1. Nb2Cr3Al (R-3m, rhombohedral), neutral niobium-on-aluminum antisite, 24-site supercell, all Δμ = 0 relative to the elemental phases: LDA (remark: doubtful: it includes the strain energy of another functional's geometry) energy of formation 1.29 eV
2. (11-20) CoCu3In6 surface (P3m1, trigonal), film thickness 6.7 Å: r2SCAN+rVV10 electronic DOS in a window of about ±0.2 eV centered on the Fermi energy 0.528 states/eV per atom
3. MgCoZn12 (C2/m), (110) surface, 11.7 Å film: LDA (remark: doubtful: it includes the strain energy of another functional's geometry) specific surface energy 1.89 J m-2
4. MnNiS4, phosphorus incorporated on the sulfur sublattice (next to 1 Mn and 2 Ni) in a sheet, 1 of 24 replaced: HSE06 total spin magnetic moment of the cell 19 μ_B, highest spin magnetic moment among all atomic sites 3.393 μ_B
5. (0001) Fe4CoGa2 surface (R-3m, rhombohedral), film thickness 17.4 Å: GGA-PBEsol specific surface energy 2.99 J m-2
6. Pt2CuAl (P4/mmm, tetragonal), tin incorporated on the aluminum sublattice, 1 of 8 replaced: r²SCAN substitution energy E_sub 1.73 eV
7. Ba2Sn3S8 (C2/m, monoclinic), neutral vacant tin site (site 2 of 2), supercell of 26 atoms: HSE06 average nearest-neighbor outward relaxation at the defect site 0.123 Å, largest displacement magnitude among host-lattice atoms 1.057 Å
8. (100) SrPdIn4 surface (P21/m, monoclinic), film thickness 8.8 Å: HSE06 theoretical band gap 0.00 eV
9. Rh2Co (P-3m1, trigonal): GGA-PBEsol elastic stiffness coefficient c13 139.7 GPa, elastic stiffness coefficient c33 511.1 GPa, elastic stiffness coefficient c44 128.2 GPa, highest spin magnetic moment among all atomic sites 1.753 μ_B, isotropic Poisson ratio (VRH) 0.266, polycrystalline longitudinal elastic wave velocity vl 6.356 km s⁻¹
10. B1 ZrN: LDA electronic DOS in a window of about ±0.4 eV centered on the Fermi energy 0.322 states/eV per atom
11. Sc2FePt (Fm-3m, cubic), neutral vacant iron site, supercell of 32 atoms: v2-sregTM electronic DOS in a window of about ±0.4 eV centered on the Fermi energy 0.616 states/eV per atom, near-EF spin polarization 1.46 %, highest spin magnetic moment among all atomic sites 1.039 μ_B
12. NiO2, 2D sheet: HSEsol theoretical largest eigenvalue gap in the neighborhood of the Fermi level 3.180 eV, theoretical occupied-unoccupied gap 3.180 eV
13. Zr3Ta2Ti3Si8 (Pm), neutral Ti vacancy (site 3 of 3), 32-atom cell: rMS-RPBEl electronic DOS in a window of about ±0.4 eV centered on the Fermi energy 0.424 states/eV per atom
14. YGaAl6N8 (P-42m), Ca substituting for Y, 1 in 4: GGA-PBEsol substitution energy E_sub 2.75 eV
15. (11-20) InGa3P3Sb surface (P3m1, trigonal), film thickness 4.0 Å: HSE06 electron affinity (EA) 3.50 eV
16. L12 Pt3Ag (Pm-3m, cubic), tantalum incorporated on the platinum sublattice, 1 of 24 replaced: r²SCAN electronic DOS in a window of about ±0.4 eV centered on the Fermi energy 0.694 states/eV per atom
17. Hf2Ta5MoC6 (P1, triclinic), neutral vacant hafnium site (site 1 of 2), supercell of 28 atoms: MS-B86bl electronic DOS in a window of about ±0.4 eV centered on the Fermi energy 0.344 states/eV per atom
18. Zr2GeSiO8 (P2/m): r²SCAN ΔHf -2.86 eV atom⁻¹
19. Ge3Si (Pmm2), (010) surface, 19.5 Å film, hydrogen-capped: GGA-PBEsol electron affinity (EA) 3.95 eV
20. (11-20) SrGa5 surface (P6/mmm, hexagonal), film thickness 4.6 Å: optB88-vdW (remark: doubtful: it includes the strain energy of another functional's geometry) specific surface energy 0.62 J m-2
21. CsNiC2N2Br (I4/mmm, tetragonal), neutral carbon-on-nitrogen antisite, 28-site supercell, all Δμ = 0 relative to the elemental phases: BEEF-vdW energy of formation 3.14 eV
22. CoPdP (P4/nmm), (100) surface, 8.9 Å film: r²SCAN vacuum work function 4.87 eV
23. (100) Pb4CdS5 surface (Immm, orthorhombic), film thickness 6.1 Å: r²SCAN theoretical band gap 0.00 eV
24. Y2Rh2In (C2/m), La substituting for Y, 1 in 12: r²SCAN electronic DOS in a window of about ±0.4 eV centered on the Fermi energy 0.611 states/eV per atom
25. α-Pt2Si, calcium incorporated on the platinum sublattice, 1 of 16 replaced: r²SCAN substitution energy E_sub 1.99 eV
26. Bi4Se3O4 (Amm2): LDA (remark: doubtful: it includes the strain energy of another functional's geometry) ΔHf -1.01 eV atom⁻¹
27. V12Pt3As (Pmmm), neutral V vacancy (site 4 of 5), 32-atom cell, from the pure elements: r2SCAN+SOC energy of formation 2.46 eV
28. (100) SrIrGe3 surface (I4mm, tetragonal), film thickness 13.3 Å: LDA (remark: doubtful: it includes the strain energy of another functional's geometry) specific surface energy 1.10 J m-2
29. (11-20) AuCu surface (R-3m, rhombohedral), film thickness 12.7 Å: HSE06 theoretical band gap 0.00 eV
30. In2Ga3P4As (Cm, monoclinic), neutral vacant phosphorus site (next to 2 Ga and 2 In), 30-site supercell, all Δμ = 0 relative to the elemental phases: PET-OMAD-S (machine-learned potential) energy of formation 2.48 eV
31. Pd (Fm-3m), Sb substituting for Pd, 1 in 27: r2SCAN+SOC electronic DOS in a window of about ±0.4 eV centered on the Fermi energy 1.441 states/eV per atom
32. MoSn2O6 (P42/mnm, tetragonal): LDA theoretical band gap 0.00 eV